{"formula": "free-standing (001) slab of polar orthorhombic (Pca21) ZrO₂ with 6 cation layers", "case": "polar axis c, 1×2 cell, with 2 × (OH⁻ added on the positive face and H⁺ added on the negative face), doped with 1 Y for Zr and 1 interstitial H per 53 Å² cell, dopants in the middle layers", "xc": "one-shot HSE06 on r2SCAN+rVV10 orbitals and geometries", "remark": "not checked against measurements; sensitive to the arrangement of H; the k-mesh can miss a band edge", "ionisation energy of the positively polarised face [eV]": 7.42, "ionisation energy at the polarisation's negative face [eV]": 6.59, "EA (positive polar face) [eV]": 2.28, "E_vac − E_CBM at the negative polar face [eV]": 1.45, "computed bandgap energy (counting any surface states) [eV]": 5.1}
{"formula": "a free-standing (111) film of 6 cation layers cut from monoclinic (P21/c) Hf0.5Zr0.5O2", "case": "Hf and Zr in alternate planes, bare, doped with 2 Gd for Hf and 1 O vacancy per 49 Å² cell, dopants in the outermost cation layer", "xc": "r2SCAN+rVV10", "remark": "not checked against measurements; the k-mesh can miss a band edge; 4f levels left out", "ionization potential (IP) at the face nearest the dopants [eV]": 6.66, "ionization energy I of the face farther from the dopants [eV]": 7.02, "χ (dopant-side surface) [eV]": 2.52, "E_EA at the face opposite the dopant side [eV]": 2.88, "computed bandgap energy (counting any surface states) [eV]": 4.1}
{"formula": "free-standing wz-GaN(101̄0) (bulk space group P6_3mc, thickness of 6 cation layers)", "case": "2×1 cell with bare faces: 1 Sc substituted for Ga, 33 Å² cell, dopant layer = outermost cation layer", "xc": "r2SCAN+rVV10", "remark": "not checked against measurements; the k-mesh can miss a band edge", "ionization potential (IP) at the face nearest the dopants [eV]": 4.21, "ionization energy I of the face farther from the dopants [eV]": 5.93, "χ (dopant-side surface) [eV]": 2.30, "E_EA at the face opposite the dopant side [eV]": 4.02, "computed bandgap energy (counting any surface states) [eV]": 1.9}
{"formula": "free-standing (1̄01) slab of monoclinic (P21/c) HfO₂ with 8 cation layers", "case": "3 H₂O adsorbed on each surface per 35 Å² cell", "xc": "one-shot HSE06 on r2SCAN+rVV10 orbitals and geometries", "remark": "not checked against measurements; sensitive to the arrangement of H; the k-mesh can miss a band edge", "E_vac − E_VBM averaged over both surfaces [eV]": 7.08, "electron affinity averaged over both surfaces [eV]": 1.18}